Calculations on Tc on Ga's site in InGaZnO4 [P2/m] (Ga and Zn ordered in rows, charge +2, spin 1, about Cs symmetry, nucleus: Ga with 4 O at 1.85 to 1.90 Å, 3.26 Å from the atom with the most spin) with r²SCAN on HSE06 geometries yield a ⁶⁹Ga quadrupolar coupling constant C_Q of 9.19 MHz and a local spin population from Voronoi analysis of 0.007 electrons.